* GaAsO$_{4}$ (C222$_{1}$, orthorhombic): r2SCAN maximum phonon frequency 967 cm-1, maximum ω$_{LO}$(Γ) 967 cm-1, ⟨ω$_{ph}$⟩ 419 cm-1, Debye temperature from the mean phonon frequency 804 K, largest phonon band gap 257 cm-1, zero-point energy correction 77.9 meV atom⁻¹
* Sr2ZrIrO6 (I4/m): r2SCAN (remark: has imaginary modes; may be too low, without LO-TO splitting) maximum phonon frequency 817 cm-1
* Cd4ZnS5 (R3m): r2SCAN maximum phonon frequency 330 cm-1, maximum ω$_{LO}$(Γ) 330 cm-1, ⟨ω$_{ph}$⟩ 179 cm-1, Debye temperature from the mean phonon frequency 343 K, largest phonon band gap 42 cm-1, zero-point energy correction 33.3 meV atom⁻¹
* AgGeO(AsO$_{4}$) (C2/c, monoclinic): r2SCAN maximum phonon frequency 910 cm-1, ⟨ω$_{ph}$⟩ 377 cm-1, Debye temperature from the mean phonon frequency 724 K, largest phonon band gap 122 cm-1, zero-point energy correction 70.1 meV atom⁻¹, c$_{V}$(298 K) 0.443 kJ/(kg K)
* Ag2MnInS4 (I-4): r2SCAN maximum phonon frequency 328 cm-1, ⟨ω$_{ph}$⟩ 172 cm-1, Debye temperature from the mean phonon frequency 331 K, largest phonon band gap 46 cm-1, zero-point energy correction 32.1 meV atom⁻¹, c$_{V}$(298 K) 0.360 kJ/(kg K)
* PdSiS$_{3}$ (C2/m, monoclinic): r²SCAN+rVV10 maximum phonon frequency 584 cm-1, maximum ω$_{LO}$(Γ) 582 cm-1, ⟨ω$_{ph}$⟩ 276 cm-1, Debye temperature from the mean phonon frequency 529 K, largest phonon band gap 48 cm-1, zero-point energy correction 51.3 meV atom⁻¹
* Ba2Ir3O8 (C2/m): r2SCAN (remark: may be too low, without LO-TO splitting) maximum phonon frequency 645 cm-1
* Ba$_{2}$SiN$_{2}$ (Cmce, orthorhombic): r2SCAN (remark: may be too low, without LO-TO splitting) maximum phonon frequency 877 cm-1
* Ba$_{4}$MnSn$_{3}$O$_{12}$ (Im$\bar{3}$m, cubic): r²SCAN+U maximum phonon frequency 766 cm-1, ⟨ω$_{ph}$⟩ 296 cm-1, Debye temperature from the mean phonon frequency 567 K, largest phonon band gap 11 cm-1, zero-point energy correction 55.0 meV atom⁻¹, c$_{V}$(298 K) 0.357 kJ/(kg K)
* Mg3FeAl9Si5 (P-62m): r2SCAN maximum phonon frequency 416 cm-1, ⟨ω$_{ph}$⟩ 238 cm-1, Debye temperature from the mean phonon frequency 457 K, largest phonon band gap 0 cm-1, zero-point energy correction 44.3 meV atom⁻¹, c$_{V}$(298 K) 0.777 kJ/(kg K)
* LuWO$_{4}$ (P2/c, monoclinic): r²SCAN+U maximum phonon frequency 840 cm-1, ⟨ω$_{ph}$⟩ 358 cm-1, Debye temperature from the mean phonon frequency 687 K, largest phonon band gap 10 cm-1, zero-point energy correction 66.6 meV atom⁻¹, c$_{V}$(298 K) 0.270 kJ/(kg K)
* InRhF$_{6}$ (C2/m, monoclinic): r²SCAN+rVV10 maximum phonon frequency 691 cm-1, maximum ω$_{LO}$(Γ) 691 cm-1, ⟨ω$_{ph}$⟩ 299 cm-1, Debye temperature from the mean phonon frequency 573 K, largest phonon band gap 29 cm-1, zero-point energy correction 55.5 meV atom⁻¹
* BaCu2SiSeS3 (P1): r2SCAN maximum phonon frequency 533 cm-1, maximum ω$_{LO}$(Γ) 533 cm-1, ⟨ω$_{ph}$⟩ 198 cm-1, Debye temperature from the mean phonon frequency 380 K, largest phonon band gap 99 cm-1, zero-point energy correction 36.9 meV atom⁻¹
* SrLa3V4O16 (P-4m2): r2SCAN (remark: may be too low, without LO-TO splitting) maximum phonon frequency 882 cm-1
* NiZrTeO$_{6}$ (P$\bar{3}$1c, trigonal): r²SCAN+U maximum phonon frequency 706 cm-1, maximum ω$_{LO}$(Γ) 706 cm-1, ⟨ω$_{ph}$⟩ 378 cm-1, Debye temperature from the mean phonon frequency 724 K, largest phonon band gap 33 cm-1, zero-point energy correction 70.2 meV atom⁻¹
* AlMoO$_{4}$ (Cmmm, orthorhombic): r²SCAN+U maximum phonon frequency 877 cm-1, ⟨ω$_{ph}$⟩ 428 cm-1, Debye temperature from the mean phonon frequency 822 K, largest phonon band gap 0 cm-1, zero-point energy correction 79.7 meV atom⁻¹, c$_{V}$(298 K) 0.560 kJ/(kg K)
* ScCu$_{4}$In (F$\bar{4}$3m, cubic): r2SCAN (remark: may be too low, without LO-TO splitting) maximum phonon frequency 305 cm-1
* CsHSeO$_{4}$ (P2$_{1}$/c, monoclinic): r2SCAN maximum phonon frequency 2924 cm-1, maximum ω$_{LO}$(Γ) 2924 cm-1, ⟨ω$_{ph}$⟩ 522 cm-1, Debye temperature from the mean phonon frequency 1001 K, largest phonon band gap 1510 cm-1, zero-point energy correction 97.1 meV atom⁻¹
* SrLaS2F (P4/nmm): r2SCAN maximum phonon frequency 375 cm-1, ⟨ω$_{ph}$⟩ 175 cm-1, Debye temperature from the mean phonon frequency 335 K, largest phonon band gap 0 cm-1, zero-point energy correction 32.5 meV atom⁻¹, c$_{V}$(298 K) 0.375 kJ/(kg K)
* La$_{2}$ScCrS$_{6}$ (P2$_{1}$/c, monoclinic): r2SCAN maximum phonon frequency 377 cm-1, maximum ω$_{LO}$(Γ) 373 cm-1, ⟨ω$_{ph}$⟩ 202 cm-1, Debye temperature from the mean phonon frequency 387 K, largest phonon band gap 0 cm-1, zero-point energy correction 37.5 meV atom⁻¹
* TlPt$_{2}$S$_{3}$ (P$\bar{3}$m1, trigonal): r2SCAN maximum phonon frequency 364 cm-1, ⟨ω$_{ph}$⟩ 197 cm-1, Debye temperature from the mean phonon frequency 378 K, largest phonon band gap 82 cm-1, zero-point energy correction 36.7 meV atom⁻¹, c$_{V}$(298 K) 0.196 kJ/(kg K)
* Sr5Ga2F16 (Ccce): r2SCAN maximum phonon frequency 585 cm-1, ⟨ω$_{ph}$⟩ 247 cm-1, Debye temperature from the mean phonon frequency 473 K, largest phonon band gap 15 cm-1, zero-point energy correction 45.9 meV atom⁻¹, c$_{V}$(298 K) 0.566 kJ/(kg K)
* NiTi$_{3}$S$_{6}$ (R$\bar{3}$, rhombohedral): r2SCAN maximum phonon frequency 403 cm-1, ⟨ω$_{ph}$⟩ 234 cm-1, Debye temperature from the mean phonon frequency 448 K, largest phonon band gap 19 cm-1, zero-point energy correction 43.5 meV atom⁻¹, c$_{V}$(298 K) 0.563 kJ/(kg K)
* K4PbF6 (R-3c): r2SCAN (remark: has imaginary modes) maximum phonon frequency 372 cm-1